Simulation summary

## SrFeO4 [I4_1/a]
r²SCAN results
bulk modulus: 77 GPa

## clinopyroxene CaMgGe2O6
perturbation theory (r2SCAN) results
electronic permittivity, as AMSET was given it: 3.2